crystal, system, functional, remark, result
"hydrogen-doped TiO2 in the anatase (I41/amd) structure (H on 1.56% of O sites, 9.1×10²⁰ H atoms per cm³)", "periodically repeated neutral dopants, lattice constants fixed at the undoped r2SCAN values, no SOC", LAK on r2SCAN geometries, not checked against measurements, shift of the valence band edge on doping (aligned at the host's cores) -0.049 eV; spectral weight kept by the valence band edge 95 %; share of the valence band edge on H 0.0 %; shift of the conduction band edge on doping (aligned at the host's cores) 0.034 eV; spectral weight kept by the conduction band edge 99 %; share of the conduction band edge on H 0.0 %
"SiC (polytype 3C, space group F-43m, dopant Pb, Si-site dopant occupancy 6.25%, concentration 3.0×10²¹ cm⁻³)", "periodically repeated neutral dopants, lattice constants fixed at the undoped r2SCAN values, no SOC", TASK on r2SCAN geometries, not checked against measurements, shift of the valence band edge on doping (aligned at the host's cores) 0.056 eV; spectral weight kept by the valence band edge 82 %; share of the valence band edge on Pb 6.2 %; shift of the conduction band edge on doping (aligned at the host's cores) 0.138 eV; spectral weight kept by the conduction band edge 92 %; share of the conduction band edge on Pb 6.4 %
"C-substituted BAs (F-43m, As-site dopant fraction 3.12%, dopant concentration 1.1×10²¹ cm⁻³)", "periodically repeated neutral dopants, lattice constants fixed at the undoped r2SCAN values, no SOC", LAK on r2SCAN geometries, not checked against measurements, shift of the valence band edge on doping (aligned at the host's cores) 0.084 eV; spectral weight kept by the valence band edge 98 %; share of the valence band edge on C 1.9 %; shift of the conduction band edge on doping (aligned at the host's cores) 0.074 eV; spectral weight kept by the conduction band edge 99 %; share of the conduction band edge on C 0.2 %
InN (P63mc) with Si on 2.78% of the In sites (8.9×10²⁰ cm⁻³), "periodic array of neutral dopants, at the undoped r2SCAN lattice, no spin-orbit coupling", HSE06 on r2SCAN geometries, not checked against measurements, shift of the valence band edge on doping (aligned at the host's cores) -0.034 eV; spectral weight kept by the valence band edge 90 %; share of the valence band edge on Si 0.1 %; shift of the conduction band edge on doping (aligned at the host's cores) -0.113 eV; spectral weight kept by the conduction band edge 98 %; share of the conduction band edge on Si 0.9 %
"Hg-doped GaAs (F-43m, 6.9×10²⁰ cm⁻³, 3.12% of Ga sites substituted)", "periodically repeated neutral dopants, lattice constants fixed at the undoped r2SCAN values, no SOC", LAK on r2SCAN geometries, not checked against measurements, shift of the valence band edge on doping (aligned at the host's cores) 0.172 eV; spectral weight kept by the valence band edge 86 %; share of the valence band edge on Hg 5.6 %; shift of the conduction band edge on doping (aligned at the host's cores) 0.035 eV; spectral weight kept by the conduction band edge 95 %; share of the conduction band edge on Hg 0.4 %
Zn2SnO4 (P4122) with F on 6.25% of the O sites (3.1×10²¹ cm⁻³), "periodic array of neutral dopants, site beside 3 Zn and 1 Sn, at the undoped r2SCAN lattice, site symmetry 1, no spin-orbit coupling", TASK on r2SCAN geometries, "not checked against measurements; another form is close in energy, and other methods may prefer it", shift of the valence band edge on doping (aligned at the host's cores) -0.046 eV; spectral weight kept by the valence band edge 83 %; share of the valence band edge on F 0.0 %; shift of the conduction band edge on doping (aligned at the host's cores) -0.313 eV; spectral weight kept by the conduction band edge 98 %; share of the conduction band edge on F 1.7 %
"Y-substituted GaAs (F-43m, Ga-site dopant fraction 6.25%, dopant concentration 1.4×10²¹ cm⁻³)", "periodically repeated neutral dopants, lattice constants fixed at the undoped r2SCAN values, no SOC", HSE06 on r2SCAN geometries, not checked against measurements, shift of the valence band edge on doping (aligned at the host's cores) -0.123 eV; spectral weight kept by the valence band edge 95 %; share of the valence band edge on Y 6.1 %; shift of the conduction band edge on doping (aligned at the host's cores) 0.101 eV; spectral weight kept by the conduction band edge 86 %; share of the conduction band edge on Y 0.4 %
P-4m2 InAlP2 with 6.8×10²⁰ Be atoms/cm³ occupying 6.25% of the Al positions, "ordered alloy, neutral dopants in a periodic supercell, undoped r2SCAN lattice parameters, without SOC", r²SCAN, not checked against measurements, shift of the valence band edge on doping (aligned at the host's cores) 0.076 eV; spectral weight kept by the valence band edge 99 %; share of the valence band edge on Be 0.4 %; shift of the conduction band edge on doping (aligned at the host's cores) 0.066 eV; spectral weight kept by the conduction band edge 100 %; share of the conduction band edge on Be 0.5 %